Computed values

* bare Rh(111) surface, band of the antisymmetric deformation of CH3 bonded to two Rh (mixed with the umbrella of CH3 bonded to two Rh; the higher in wavenumber of 2 such; one mode per cell) at the reacting site after the step AlMe3 → AlMe2* + Me*, 1.0 nm² cell: rev-vdW-DF2 (remark: not checked against measurements; the product may have lower forms) surface-normal component of the infrared intensity per cell 0.2 km/mol
* gaseous Ti(CF3)(OMe)3, name: trimethoxo(trifluoromethyl)titanium: G0W0@ωB97X-D3(BJ)//ωB97X-D3(BJ) (remark: not checked against measurements) binding energy of occupied level 13 counted down from the HOMO, degenerate levels counted once 22.3 eV, binding energy of occupied level 14 counted down from the HOMO, degenerate levels counted once 30.6 eV, binding energy of occupied level 15 counted down from the HOMO, degenerate levels counted once 36.7 eV, binding energy of occupied level 16 counted down from the HOMO, degenerate levels counted once 39.1 eV
* bare Cu2O(111), O atom (bonded to C, and to 2 Cu of the surface) of intact adsorbed Mo(CO)6, coverage 0.81 per nm²: r2SCAN on r2SCAN+rVV10 geometries (remark: another termination may be more stable; the surface is metastable, as it has a lower form; partly dissociated, with a bond stretched by over 18%; includes a rearrangement of the slab; a bond of the surface opens; less sure, as electrons probably drifted into a level that the hole pulls down) Bader charge on O in the core-hole state, including the charge of the hole -0.75 e, Bader electron gain ΔN of the adsorbate in response to core ionization (overestimates the transferred charge) 0.43
* a single Au adatom on monolayer 1T-HfSe2: transition-state theory on rev-vdW-DF2 with r2SCAN+rVV10's prefactor (remark: the same calculation in r2SCAN+rVV10 missed its lab check on barriers; only a scale, as the barrier is under 3 kT) k$_{hop}$ per path along the easiest direction (T = 400 °C) 1.6e+11 s⁻¹
* Ta-doped 2H-MoTe$_2$ (P63/mmc) with 4.17% of Mo sites substituted (5.4×10²⁰ cm⁻³), bulk layered crystal, periodic array of neutral dopants, at the undoped r2SCAN+rVV10 lattice, no spin-orbit coupling: LAK on r2SCAN+rVV10 geometries (remark: not checked against measurements) Fermi level depth below the valence band maximum (undoped host, rigid-band approximation, same hole concentration) 0.121 eV, rigid-band DOS at E$_F$ of the host at the same p-type carrier concentration 8.2e+21 per eV per cm³
* initially bare 4H-SiC(11-20), after adsorbing 3.7 Br per nm², 1.07 nm² cell: HSE06//r2SCAN+rVV10 (remark: r2SCAN+rVV10 missed its lab check on level shifts) ΔV$_{vac}$ relative to the unmodified surface, referenced to the bulk-like potential in the slab interior 0.42 eV
* TiSi2 (Cmcm), Ca migration by the vacancy mechanism, on Si's site, paired with a vacancy of Si, axes a < c < b: optB86b-vdW on r2SCAN geometries (remark: not checked against measurements) solute–vacancy binding energy (positive = attractive) 1.42 eV
* surface reaction Si$_3$H$_8$* → SiH$_3$SiH$_2$SiH$_2$* + H* on the (110) face of CsCl-type RuSi with mixed Ru–Si termination and 3.1 preadsorbed PF$_3$ per nm², 0.97 nm² cell: optB88-vdW//rev-vdW-DF2 (remark: the same calculation in rev-vdW-DF2 missed its lab check on clean surfaces' barriers) TS energy vs. gas-phase reactant -1.79 eV, difference in gas-referenced transition-state energy between the covered and clean surfaces (covered − clean) 1.03 eV
* a-Si$_3$N$_4$ surface model with NH$_2$ and NH terminations (areal densities of 4.3 and 4.3 nm⁻², respectively), band of the antisymmetric N-H stretch of NH2 bonded to Si (the lower in wavenumber of 2 such; one mode per cell) at the reacting site before the step N-H* + HfCl4 → N-HfCl3* + HCl, 1.2 nm² cell: rev-vdW-DF2 (remark: not checked against measurements; one small patch, and a learned potential made the glass) surface-normal component of the infrared intensity per cell 0.6 km/mol
* a shorted capacitor of polar (Pca21) Hf0.5Zr0.5O2 (001) between Cr(110) electrodes, 8 cation planes thick, ordered alloy, bcc Cr strained to fit the film, abrupt single-domain model, polarization counted from cubic fluorite, polarized from bottom to top, with one O moved from the film's outermost layer into the electrode at the top interface, one per 79 Å², neutral cell: PBEsol with a finer k-mesh on r2SCAN+rVV10 geometries (remark: the same calculation in r2SCAN+rVV10 missed its lab check; the electrode is strained by up to 5.4%) energy with that O displaced into the electrode, relative to leaving it in place 2.70 eV
* bare Si(100), with buckled dimers (p(2×2)), band of the C-H stretch of CH3 bonded to N (mixed with the antisymmetric C-H stretch of CH3 bonded to N; the higher in wavenumber of 2 such; one mode per cell) at the reacting site after the step HfCp(NMe2)3 → Hf(C5H5)(NMe2)2* + NMe2*, 1.2 nm² cell: rev-vdW-DF2 (remark: the product may have lower forms) harmonic frequency 2898 cm^-1
* amorphous InZnO_x (In/Zn = 1/3), Zn atom (bonded to 4 O; 3.36 Å from the defect) at interstitial H (charge -1; as H on metal; nearest metals In at 1.8 Å, Zn at 2.5 Å, Zn at 2.6 Å, Zn at 2.7 Å and Zn at 3.2 Å): HSE06 on r2SCAN geometries (remark: such values missed their lab check; a learned potential made the glass; usually not the lowest form at this charge) nuclear quadrupole coupling constant C_Q of ⁶⁷Zn -16.5 MHz
* amorphous InGaO_x (In/Ga = 2/1), O atom (bonded to 3 In and 1 Ga; 2.30 Å from the defect) at an O vacancy (charge 0; the missing O was bonded to 2 In and 1 Ga; nearest metals In at 1.7 Å, In at 1.9 Å, Ga at 2.0 Å, In at 3.6 Å and In at 3.8 Å): HSE06 on r2SCAN geometries (remark: such values missed their lab check; a learned potential made the glass) NQCC C_Q for ¹⁷O -2.86 MHz
* CCH$_2$CCHCHCC(ads) on Ir(100): RPBE//rev-vdW-DF2 (remark: the same calculation in rev-vdW-DF2 missed its lab check) formation energy w.r.t. CH$_4$(g) + H$_2$(g) 8.47 eV
* CaO:Ba (rock salt, 1 Ba_Ca in 16 f.u.), stress-free, space group Im-3m, pseudocubic axes a ≤ b ≤ c, single domain at 0 K and fixed strain: LDA (remark: the same calculation in r2SCAN+rVV10 missed its lab check) mean static dielectric constant ε$_0$ 18.9, static κ along the a axis 18.9, static κ along the b axis 18.9, static k value in the c direction 18.9
* HfSSe (Se-Hf-S from the bottom) on ZrS$_2$ bilayer in AbC CbA stacking, sites lettered from the bottom, anions in capitals, strained to a common lattice: r2SCAN+rVV10 (remark: not checked against measurements) E$_{tot}$ − E$_{tot}$(AbC AcB stacking) 65.97 meV per unit cell, interlayer gap Δz between the interfacial atomic planes 3.648 Å, potential step (top vacuum minus bottom vacuum) 102.5 mV